Simulation summary

* loss of H⁺ from the neutral complex [TiOCl2(H2O)3] to give [TiOCl2(OH)(H2O)2]⁻ in water: DLPNO-CCSD(T)/CBS//B3LYP-D4 plus ωB97M-V/SMD solvation with no outer waters and a literature proton hydration energy (remark: the same calculation in ωB97M-V/SMD missed its lab check; the method's mean absolute error on like measurements is 4.4 log units; a structure keeps a stray imaginary mode) pKa at 25 °C 4.7
* acid dissociation equilibrium [Ga(NH3)(H2O)5]³⁺ ⇌ [Ga(NH3)(OH)(H2O)4]²⁺ + H⁺ in water: PBE0-D3(BJ)/SMD//B3LYP-D4 with 12 explicit outer waters (remark: the same calculation in ωB97M-V/SMD missed its lab check; the method's mean absolute error on like measurements is 2.2 log units) pKa at 25 °C 2.3
* loss of H⁺ from the C2H4N3⁺ cation to give neutral C2H3N3 in water, ligand, in any protonation state: 1,2,4-triazole: r2SCAN-D4/SMD//B3LYP-D4 with 12 explicit outer waters (remark: the method's mean absolute error on like measurements is 2.0 log units) pKa at 25 °C 1.6
* ionization equilibrium C5H9NO4 ⇌ H⁺ + C5H8NO4⁻ (aqueous), ligand, in any protonation state: L-glutamate: PBE0-D3(BJ)/SMD//B3LYP-D4 with 12 explicit outer waters (remark: the method's mean absolute error on like measurements is 1.6 log units) pKa at 25 °C 2.3